- an isolated pair of neutral Rb and Pt atoms, lowest electronic state found, head-on collision, by centre-of-mass energy: scalar-relativistic ωB97M-V (remark: not checked against measurements; lacks spin-orbit coupling, which matters here) internuclear separation at closest approach for E = 1 eV 1.942 angstrom, internuclear separation at closest approach for E = 3 eV 1.838 angstrom, internuclear separation at closest approach for E = 10 eV 1.655 angstrom, internuclear separation at closest approach for E = 30 eV 1.442 angstrom, internuclear separation at closest approach for E = 100 eV 1.183 angstrom
- amorphous Ta₃N₅ network, reaction Ta-N + H2O → Ta-OH + H-N of one molecule with one Ta-N bond, at one 1.91 Å bond picked as typical, with the attacked Ta bonded to 4 N, and the leaving N to 3 Ta at angles of 109° and 133° to the bond: PBE0-D3(BJ) on r2SCAN+rVV10 geometries (remark: a learned potential made the glass) calculated zone-center band gap of the bare supercell before adding the molecule 3.05 eV
- OH-terminated m-HfO₂(-111) (terminal OH: 2.3 nm⁻², bridging OH: 2.3 nm⁻²), N atom (in C6H18HfN3O3; bonded to 2 C and Hf) of the adsorbed product of the step O-Hf(NMe2)3* + O3 → O-Hf(NMe2)2(NMeCH2-OOOH)* (earlier: Hf(NMe2)4 binds at O-H and loses NMe2 as HNMe2), coverage 0.76 per nm²: r2SCAN ΔSCF on r2SCAN+rVV10 geometries (remark: its lab check passed, but had no case like this; the product may have lower forms) EB(N 1s) (adsorbate-free surface E_vac = 0, calibrated to one experimental line) 402.36 eV
- a-InGaO (In:Ga = 1:5), In atom (neighbours O at 2.08, 2.12, 2.14, 2.23 and 2.25 Å; nearest metal Ga at 3.09 Å; 5.1 Å from the defect) at an O vacancy (charge +1; the missing O was bonded to 3 Ga; nearest metals Ga at 1.8 Å, Ga at 2.2 Å, Ga at 2.2 Å, Ga at 2.7 Å and Ga at 3.4 Å): r2SCAN (remark: not checked against measurements; a learned potential made the glass; this method's Ga and In couplings were 30 to 70% too small in two measured radicals; the isotropic part lacks core polarization; this form is never the stable one in HSE06) ¹¹⁵In hyperfine tensor average (Axx + Ayy + Azz)/3 86.9 MHz, principal ¹¹⁵In hyperfine coupling constant of least magnitude 85.5 MHz, intermediate-magnitude principal value of the ¹¹⁵In hyperfine tensor 85.8 MHz, principal hyperfine parameter Aii of ¹¹⁵In (largest in magnitude) 89.4 MHz
- 3C-SiC in F-43m, #216, Si-site Ba, charge +2, 4 unpaired electrons, no free-carrier scattering, 1e20 defects/cm³: r2SCAN + T-matrix and Boltzmann transport (remark: this method missed its lab check on dopants that give free carriers; the defect's scattering is probably a little low; leaves out scattering by the defect's spin or reorientation; may not be converged in the phonon mesh) phononic thermal conductivity kph at 200 K 208 W/(m·K), phononic thermal conductivity kph at 400 K 146 W/(m·K), phononic thermal conductivity kph at 600 K 111 W/(m·K)
- alpha-quartz SiO₂ in P3₂21, #154, Si-site Fe, charge 0, spin 2, about C2 symmetry, nucleus: O with 1 Si at 1.62 Å and 1 Fe at 1.76 Å, 1.76 Å from the atom with the most spin, mean of 2 alike: r2SCAN on HSE06 geometries (remark: in a test radical the isotropic part was over 25% off the all-electron value) a_iso(¹⁷O) -18.9 MHz, ¹⁷O axial hyperfine parameter b with A∥ = a + 2b -3.91 MHz
- a single Ru adatom on two layers of pseudomorphic Mo on Ta(110): RPBE (remark: the same calculation in r2SCAN+rVV10 missed its lab check on metal adatoms; the added element's arrangement is assumed) E_ads (vs. isolated atom, negative = bound) -5.512 eV
- amorphous InGaZnO₄ quenched at 270 K/ps, O atom (neighbours In at 2.09 Å (which has 3 O), In at 2.09 Å (6 O), In at 2.12 Å (6 O); 2.88 Å from the defect) at an O vacancy holding one H (charge 0; as H on metal; the missing O was bonded to 1 In, 1 Ga and 2 Zn; nearest metals Ga at 1.9 Å, Zn at 2.4 Å, Zn at 2.5 Å, In at 2.9 Å and Ga at 3.4 Å): LAK on r2SCAN geometries (remark: a learned potential made the glass; this form is never the stable one in HSE06) atomic s spin population ρs in the PAW sphere 0.006 electrons, on-site p spin magnetisation within the PAW radius 0.056 electrons
- hydroxylated β-Ga2O3(010), with 5.8 terminal OH and 5.8 bridging OH per nm², reaction O-H* + O-Sn(NMe2)3* → (O)2Sn(NMe2)2* + HNMe2 (later ligand exchange; following O-H* + Sn(NMe2)4 → O-Sn(NMe2)3* + HNMe2; the grafted Sn is bonded to one O and one OH of the surface), 1.37 nm² cell: r2SCAN+rVV10 Sn-O internuclear distance across the new bond in the optimized product structure 2.14 angstrom
- BN in F-43m, #216, C on B's site at the coherent twin boundary on (111), a rotation twin, charge +1: PBEsol on r2SCAN geometries (remark: not checked against measurements) dopant segregation energy at the site closest to the fault plane, taken from the side of the polar fault with the lower dopant energy, negative values meaning segregation is favored 0.074 eV, dopant segregation energy at the most favorable site near the fault, taken from the side of the polar fault with the lower dopant energy, negative values meaning segregation is favored -0.021 eV
- diffusion of subsurface S toward the Ni/Si-terminated NiSi(111) surface, axes b < a < c, 1.3 S atoms/nm², from its most stable site up to 2.15 Å deep to that on the surface: rev-vdW-DF2 (remark: not checked against measurements; a whole plane shifted sideways, so it may depend on the slab's size; metastable, as a structure with a displaced host atom lies over 1 eV lower; the saddle leads to a state with a displaced host atom) overall energy barrier without zero-point correction 0.00 eV
- [AgCl(H₂O)₂](aq), distorted T-shaped, singlet: ωB97M-V/SMD//B3LYP-D4 with no outer waters ε_HOMO -9.413 eV, E_LUMO (possibly a diffuse state) 0.415 eV, implicit-solvent free energy of solvation -122.5 kJ mol⁻¹, dipole moment μ 13.39 D
- wurtzite ZnO in P6₃mc, #186, Zn-site In next to Zn-site Sn, charge +1: r2SCAN (remark: such values missed their lab check) initial-state shift in O 1s core-electron binding energy (ΔCEBE) from its perfect-crystal value, for a single atom 1.6 Å from the defect center 0.67 eV, mean initial-state O 1s binding energy shift of 2 atoms at 2.6 Å from the defect centre, relative to the pristine crystal 0.74 eV, mean initial-state O 1s binding energy shift of 2 atoms at 2.8 Å from the defect centre, relative to the pristine crystal 0.74 eV, oxygen 1s initial-state core-level shift (CLS) in binding energy with respect to the pristine crystal, for the one atom with the lower value among 2 inequivalent types 3.4 Å from the center of the defect 0.74 eV, initial-state O 1s core-level binding energy shift relative to the pristine crystal for an atom 3.4 Å from the defect center (higher value of 2 inequivalent site types at that distance) 1.08 eV, initial-state shift in O 1s core-electron binding energy (ΔCEBE) from its perfect-crystal value, for a single atom 3.6 Å from the defect center 0.45 eV
- Si-I, vanadium at a substitutional site, charge 0, spin 1/2, about D2d symmetry, nucleus: V with 4 Si at 2.45 to 2.46 Å, part of the defect and with the most spin: r2SCAN on HSE06 geometries (remark: not checked against measurements; the ground state is unsure; sensitive to the k-mesh) ⁵¹V quadrupolar coupling constant -4.36 MHz
- Y-doped wurtzite Al₀.₆₇Sc₀.₃₃N with Y on 16.7% of cation sites, (0001) film at +2% biaxial strain, one quasi-random Al24Sc16Y8N48 cell: r2SCAN+rVV10 (remark: not checked against measurements) √(C33^D/ρ) 7.70 km s⁻¹
- wurtzite Al0.67Sc0.33N with Ca on 18.8% of the cation sites and compensating vacancies on 6.25% of the N sites, stress-free, one quasi-random Al23Sc16Ca9N45 cell: r2SCAN+rVV10 mean net Bader charge of Al 2.47 e, mean net Bader charge of Sc 1.86 e, mean net Bader charge of Ca 1.42 e, mean net Bader charge of N -2.21 e